Simulation summary

1. clean bixbyite Y₂O₃(111) surface, Cl atom (in ClMoO2; bonded to Mo, and to Y of the surface) of reacted MoO2Cl2 (split into ClMoO2 (on O and Y) and Cl (on Y)), adsorbed at an areal density of 0.52/nm²: PBEsol ΔSCF on r2SCAN+rVV10 geometries (remark: its lab check passed, but had no case like this; other products may be lower) core-level Cl 2p3/2 binding energy (from the vacuum level of the adsorbate-free surface, calibrated to one measured line) 203.38 eV
2. monoclinic (P21/c) Hf0.5Zr0.5O2 with Gd on 6.25% of the cation sites and compensating vacancies on 1.56% of the O sites, clamped to the polar phase's (001) plane at +1% biaxial strain, in its own lowest orientation, one quasi-random Hf15Zr15Gd2O63 cell: PBEsol (remark: not checked against measurements) shortest edge of the pseudocubic cell 5.103 Å, middle edge of the pseudocubic cell 5.267 Å, longest edge of the pseudocubic cell 5.312 Å
3. the gas-phase ligand exchange CuI + Al(CH3)3 → Cu(CH3) + Al(CH3)2I: PBE0-D3(BJ)//ωB97X-D3(BJ) (remark: not checked against measurements) reaction enthalpy at 298 K 23.2 kJ/mol
4. Al(CH3CH(CH2)CH3) adsorbed on Al-terminated γ-TiAl(110): r2SCAN+rVV10//rev-vdW-DF2 (remark: the same calculation in rev-vdW-DF2 missed its lab check; the slab's lower magnetic state isn't used) formation energy (against Al(s), CH4(g) and H2(g)) 1.74 eV
5. GaN (space group #216), ISF lying in the (111) plane: LDA on r2SCAN geometries step in an electron's potential energy across the fault (going towards the cation face) 0.161 eV
6. gas-phase reaction Zn(N(CH3)2)(C2H5) → Zn(N(CH3)2) + C2H5: a collision-limit estimate on PBE0-D3(BJ) with Lindemann falloff (remark: not checked against measurements) log10 of an upper bound on the rate constant in s⁻¹ (300 °C, in 100 Pa of N2) -6.0
7. rutile cell of 8 TiO₂ formula units in which tin replaces 1 of the titanium atoms, (110) film, -2% epitaxial strain, C2/m structure: HSE06 on r2SCAN+rVV10 geometries (remark: not checked against measurements) theoretical band gap 3.60 eV
8. gaseous GeCl2(NH2)⁺, singlet, cation of: amidodichlorogermanium: ωB97X-D3(BJ) Ge-Cl distance (center to ligand) 2.045 Å, Ge-N distance 1.729 Å, Cl-Ge-Cl angle 120 degrees, Cl-Ge-N angle 120 degrees
9. AlN(10-10), with one NH2 on each top Al and one H on each top N, band of the scissor of NH2 bonded to Al (4 modes per cell) at the reacting site before the step N-H* + Hf(NMe2)4 → N-Hf(NMe2)3* + HNMe2, 0.9 nm² cell: r2SCAN+rVV10 (remark: not checked against measurements) infrared intensity (per cell, field normal to the surface) 74 km/mol
10. Mo(CO)₅* on a-Ta₂O₅ (4.7 OH/nm², formed via Mo(CO)₆ → Mo(CO)₅* + CO), reaction Mo(CO)5* + H2 → Mo(CO)4(H2)* + CO, surface cell area 1.27 nm²: r2SCAN+rVV10 (remark: one patch of a glass that a learned potential made; the reference surface relaxed to a lower form; the slab has a lower form) length of the new Mo-H bond in the product 2.08 Å
11. one Pd adatom on freestanding perfect 1H-MoS₂ monolayer with the in-plane lattice expanded by 4% biaxially, at the highest point of the minimum-energy path through the sheet: r2SCAN+rVV10 deformation energy of the sheet 5.29 eV
12. Al₃Ti (space group #139), Ga in solid solution, chemical potentials bounded by the elemental phases or spontaneous vacancy formation, competing compounds not considered: r2SCAN (remark: this method missed its lab check; this route is in doubt) equilibrium activation energy of diffusion by Al vacancies, from its most stable site (Ti-rich) 2.95 eV, equilibrium activation energy of diffusion by Al vacancies, from its most stable site (Al-rich) 3.54 eV
13. substrate-free 1L 2H-MoS₂ with one B adatom: rev-vdW-DF2 (remark: the same atoms are lower as another defect; not checked against measurements) binding energy of the free neutral atom to the sheet (positive if bound) 2.73 eV
14. the gas-phase dissociation GeH2(NMe2)2 → GeH(NMe2)2 + H: PBE0-D3(BJ)//ωB97X-D3(BJ) (remark: not checked against measurements) bond dissociation energy at 0 K 3.25 eV
15. N-doped tetragonal (P42/nmc) Hf₀.₅Zr₀.₅O₂ with N on 9.38% of anion sites and charge-compensating O vacancies on 4.69% of O sites, fully relaxed, single Hf₁₆Zr₁₆O₅₅N₆ SQS: r2SCAN+rVV10 mean Born effective charge of Hf 5.24 e, mean Born effective charge of Zr 5.34 e, mean Born effective charge of N -3.35 e, mean Born effective charge of O -2.71 e
16. Ta_Al at the 180° domain wall parallel to (112̄0) in hexagonal wurtzite AlN, armchair IDB with a defect of charge +2 per 107 Å² of wall, coherent flat-wall migration: PBEsol on r2SCAN+rVV10 geometries (remark: not checked against measurements) barrier for the same area of wall without the defect 1.873 eV
17. gas-phase DI channel e⁻ + PbF₃ → 2e⁻ + PbF₂⁺ + F: CCSD(T)//ωB97X-D3(BJ) (remark: not checked against measurements) thermochemical threshold energy at 0 K 12.91 eV
18. adsorbate-free Mo (110) facet, Al atom (bonded to 3 Cl, and to 2 Mo of the surface) of intact adsorbed AlCl3, adsorbed at an areal density of 0.89/nm²: RPBE ΔSCF on r2SCAN+rVV10 geometries (remark: its lab check passed, but had no case like this; its calibration, in a metal, may not carry over; at best metastable, as a reacted form is lower) core-level Al 2p3/2 binding energy (from the Fermi level, calibrated to one measured line) 73.66 eV
19. wurtzite AlN with Si on 6.25% of the cation sites and compensating vacancies on 2.08% of the cation sites, (0001) film at +3% biaxial strain, one quasi-random Al44Si3N48 cell: r2SCAN+rVV10 density 3.135 g/cm³, effective polar phonon frequency (perpendicular to c) 621 cm-1, effective polar phonon frequency (along c) 576 cm-1
20. O₂Si≡Si• centre near the SiO₂/Si(110) interface, 1.4 Å into the amorphous SiO2 from interface 1, total charge 0, reaction: Si-H + HF → Si-F + H2: r2SCAN (remark: one path at one site in one model; not checked against measurements) forward barrier 1.45 eV
21. amorphous oxide of In and Zn in the atomic ratio 2:1, O atom (bonded to 2 In and 2 Zn; 3.05 Å from the defect) at an O vacancy holding one H (charge +1; as H on metal; the missing O was bonded to 2 In and 2 Zn; nearest metals In at 2.1 Å, Zn at 2.2 Å, Zn at 2.6 Å, In at 2.6 Å and Zn at 3.3 Å): r2SCAN (remark: such values missed their lab check; a learned potential made the glass) quadrupole coupling C_Q of ¹⁷O 2.65 MHz, field-gradient asymmetry η 0.09
22. wurtzite Al0.75Sc0.25N with O on 12.5% of the anion sites and compensating vacancies on 4.17% of the cation sites, stress-free, one quasi-random Al34Sc12N42O6 cell: LDA (remark: the same calculation in r2SCAN+rVV10 missed its lab check) electromechanical coupling kt² 17.2 %
23. isolated slab of 4 cation layers cleaved from bulk α-Ga₂O₃ (corundum, R3̄c) along the (0001) plane, clean slab, indexed to a 5.0 × 5.0 × 13.4 Å bulk cell: r2SCAN+rVV10 (remark: not checked against measurements; the k-mesh can miss a band edge) electron affinity (from the bulk band edge, mean of both faces) 3.59 eV
24. tetragonal (P42/nmc) ZrO2 with Ge on 6.25% of the cation sites, clamped to the polar phase's (001) plane at -3% biaxial strain, in its own lowest orientation, one quasi-random Zr30Ge2O64 cell: HSE06 on r2SCAN+rVV10 geometries (remark: not checked against measurements) highest filled level relative to the polar Pca21 film's (aligned at the anions) -0.13 eV, lowest empty level relative to the polar Pca21 film's (aligned at the anions) 0.36 eV
25. α-Al₂O₃ (space group #167), Hf_Al defect, charge state +1, free-carrier scattering neglected, defect concentration 1 × 10²⁰ cm⁻³: PBEsol (partly with r2SCAN force constants) + T-matrix and Boltzmann transport (remark: the same calculation in r2SCAN missed its lab check on dopants that give free carriers; the defect's scattering is probably a little low) mean phonon-defect scattering rate from the force-constant change alone (2 THz) 0.33 ns⁻¹, mean phonon-defect scattering rate from the force-constant change alone (3 THz) 1.9 ns⁻¹, mean phonon-defect scattering rate from the force-constant change alone (4 THz) 7.4 ns⁻¹, mean phonon-defect scattering rate from the force-constant change alone (6 THz) 100 ns⁻¹, mean phonon-defect scattering rate from the force-constant change alone (8 THz) 110 ns⁻¹, mean phonon-defect scattering rate from the force-constant change alone (12 THz) 110 ns⁻¹
26. gas-phase dissociative electron attachment e⁻ + SiMe3(O2CH) → SiMe3 + O2CH⁻: B2GP-PLYP-D3(BJ)//ωB97X-D3(BJ) (remark: not checked against measurements) thermochemical threshold energy at 0 K 1.89 eV
27. SiH₃(NiPr₂)/Si(111):CH₃, with each top-layer Si bonded to a single CH₃, adsorbed as the whole molecule, 0.87 per square nanometre: HSE06-D3//r2SCAN+rVV10 (remark: not checked against measurements) adsorption energy (negative if bound) -0.43 eV
28. a-InGaZnO (In:Ga:Zn = 3:1:1), O atom (neighbours Ga at 1.85 Å (which has 5 O), Zn at 2.06 Å (5 O), In at 2.11 Å (4 O), In at 2.20 Å (6 O); 3.52 Å from the defect) at an O vacancy holding one H (charge 0; as H on metal; the missing O was bonded to 3 In; nearest metals In at 2.0 Å, In at 2.1 Å, In at 2.1 Å, Ga at 3.5 Å and In at 3.8 Å): LAK on r2SCAN geometries (remark: not checked against measurements; a learned potential made the glass; it may ionize in a larger cell; this form is never the stable one in HSE06) isotropic ¹⁷O hyperfine coupling -103 MHz, principal ¹⁷O hyperfine value (smallest in size) -88.0 MHz, principal ¹⁷O hyperfine value (middle in size) -88.0 MHz, principal ¹⁷O hyperfine value (largest in size) -133 MHz
29. gas-phase dissociative electron attachment e⁻ + SiCl2(NMe2) → SiCl(NMe2)⁻ + Cl: ωB97M-V//ωB97X-D3(BJ) (remark: not checked against measurements) thermochemical threshold energy at 0 K 2.44 eV
30. MoO2Cl2 adsorbed on amorphous HfO2 with 6.7 OH per nm², coverage 0.84 per nm², intact: r2SCAN+rVV10 (remark: one small patch, and a learned potential made the glass) net Bader charge on the adsorbate -0.22 e, vacuum level shift on adsorption 0.81 eV
31. reaction tmeda* → CH3N(CH3)CH2CHN(CH3)CH3* + H* on Ni/Si-terminated NiSi(010) (axes b < a < c), tmeda: tetramethylethylenediamine: harmonic transition-state theory on optB88-vdW//rev-vdW-DF2 (remark: the same calculation in rev-vdW-DF2 missed its lab check on barriers) log10 of the forward rate constant in s⁻¹ (200 °C) 4.2, log10 of the forward rate constant in s⁻¹ (300 °C) 5.9, log10 of the forward rate constant in s⁻¹ (400 °C) 7.2, log10 of the backward rate constant in s⁻¹ (300 °C, per site at unit coverages) -1.1, log10 of the reaction probability per collision from the gas (300 °C) -0.6
32. gaseous Zr(NHMe)(OMe)3, name: trimethoxo(methylamido)zirconium: ωB97M-V//ωB97X-D3(BJ) N 2p share of the orbital emptied by vertical ionization 74 %, H 1s share of the orbital emptied by vertical ionization 10 %, O 2p share of the orbital emptied by vertical ionization 7 %, Zr 4d share of the orbital emptied by vertical ionization 6 %, root-mean-square radius of the orbital emptied by vertical ionization 1.6 Å